Simulation summary

CHGNet 0.3.0 (machine-learned potential) run on Co1 Ni1 Si4 (space group P4/mmm), at 1.5 GPa (remark: without LO-TO splitting) finished: ω_max(Γ) = 290 1/cm
SCAN run on Ga1 In1 S1 Se1, ultrathin sheet, +1.5% biaxial strain in its plane (remark: without LO-TO splitting) finished: ω_max(Γ) = 308 1/cm
DFT-PBEsol run on Al2 Ga1 N4 Sc1 (space group Pm), +4.5% biaxial strain in the (010) plane (remark: without LO-TO splitting) finished: ω_max(Γ) = 672 1/cm
RPBE run on Ba1 In2 (space group P4/nmm), -4.5% uniaxial strain along [110] (remark: without LO-TO splitting) finished: ω_max(Γ) = 123 1/cm
DFT (LDA) run on Pb1 Se2 Zn1 (space group P6₃mc) (remark: without LO-TO splitting) finished: ω_max(Γ) = 248 1/cm
PBE+D3(BJ) run on In4GaP2Sb3 (space group R3m) (remark: without LO-TO splitting) finished: ω_max(Γ) = 331 1/cm
DFT-r2SCAN run on wurtz-stannite Li₂CdSnS₄, +1.2% biaxial strain in the (001) plane (remark: without LO-TO splitting) finished: ω_max(Γ) = 387 1/cm
PET-MAD-S 1.6 (machine-learned potential) run on zirconium(IV) sulfide, ultrathin sheet, on the lattice of SnS2 (remark: without LO-TO splitting) finished: ω_max(Γ) = 345 1/cm
DFT-PBE run on Cs2ZrF4Br2 (space group P4/mmm) (remark: without LO-TO splitting) finished: ω_max(Γ) = 554 1/cm
MACE-MPA-0 (machine-learned potential) run on Bi1 Se4 V1 (space group Cmmm) (remark: without LO-TO splitting) finished: ω_max(Γ) = 199 1/cm
PET-MAD-S 1.6 (machine-learned potential) run on Hf1 Mo1 N2 (space group P-6m2), -1% biaxial strain in the (0001) plane (remark: without LO-TO splitting) finished: ω_max(Γ) = 666 1/cm
SCAN run on Hf1 Ta1 (space group P4/mmm) (remark: without LO-TO splitting) finished: ω_max(Γ) = 94 1/cm